{"compound": "Fe2CoPt9", "space_group": "P4/mmm, tetragonal", "system": "neutral Co vacancy, 48-atom cell, μi = μi(pure element)", "method": "r²SCAN", "remark": "not the ground state", "formation energy [eV]": 0.95}
{"compound": "NbW2Mo3", "space_group": "Cmmm, orthorhombic", "system": "(010) surface plane, t_film = 9.5 Å", "method": "HSE12s+SOC", "calculated band gap [eV]": 0.00}
{"compound": "Sc2S3", "space_group": "P-3m1", "system": "sheet, 3 layers", "method": "rev-vdW-DF2", "electron affinity [eV]": 5.38}
{"compound": "Pt3In", "space_group": "C2/m", "system": "neutral Pt vacancy (site 1 of 3), 32-atom cell, In-rich", "method": "HSE", "remark": "doubtful: it includes the strain energy of another functional's geometry", "formation energy [eV]": 0.37}
{"compound": "wolframite-type MgWO4", "space_group": "P2/c, monoclinic", "system": "vanadium-for-Mg substitution, 1-in-4 replacement", "method": "GGA-PBEsol", "substitution energy [eV]": 2.13}
{"compound": "Ti2RhN", "space_group": "R-3m, rhombohedral", "system": "C-for-N substitution, 1-in-7 replacement", "method": "r²SCAN", "substitution energy [eV]": 1.70}
{"compound": "MnP-type IrSi", "space_group": "Pnma", "system": "(010) surface, 9.7 Å film", "method": "r2SCAN+SOC", "remark": "doubtful: it includes the strain energy of another functional's geometry", "surface energy [J/m2]": 2.03}
{"compound": "ordered Sn0.5Ge0.5N", "space_group": "Ima2, orthorhombic", "system": "Al-for-Sn substitution, 1-in-8 replacement", "method": "MS0", "net spin moment of the cell [μB]": 0.984, "largest spin moment on one atom [μB]": 0.176}
{"compound": "TaWN2", "space_group": "Cmc2_1, orthorhombic", "system": "(110) surface plane, t_film = 8.1 Å", "method": "GGA-PBEsol", "surface energy [J/m2]": 2.54}
{"compound": "B2 CoGa", "space_group": "Pm-3m, cubic", "method": "mBEEF", "density of states within about 0.4 eV of the Fermi level [states/eV per atom]": 0.578}
{"compound": "CoNiSi4", "space_group": "Pmmn, orthorhombic", "system": "neutral C interstitial, 24-atom cell, μi = μi(pure element)", "method": "PET-MAD-S 1.6 (machine-learned potential)", "formation energy [eV]": 4.23}
{"compound": "Hf2TaS4Se2", "space_group": "P3m1", "system": "neutral Se-on-Ta antisite, 36-atom cell, from the pure elements", "method": "r2SCAN+rVV10", "formation energy [eV]": 3.54}
{"compound": "spinel CdIn2O4", "space_group": "Fd-3m, cubic", "system": "Co-for-In substitution, 1-in-8 replacement", "method": "N12-SX", "calculated widest gap near the Fermi level [eV]": 2.722, "calculated gap between filled and empty levels [eV]": 2.722}
{"compound": "YAgSe2", "space_group": "P-3m1, trigonal", "system": "(11-20) surface plane, t_film = 12.1 Å", "method": "r²SCAN", "calculated band gap [eV]": 1.81}
{"compound": "In3GaN2As2", "space_group": "Cm", "system": "(010) surface, 9.6 Å film", "method": "GGA-PBEsol", "ionization potential [eV]": 4.94}
{"compound": "ErCu2In", "space_group": "Fm-3m", "method": "GGA-PBEsol", "density of states within about 0.4 eV of the Fermi level [states/eV per atom]": 1.533, "spin polarisation near the Fermi level [%]": -72.63, "largest spin moment on one atom [μB]": 2.610}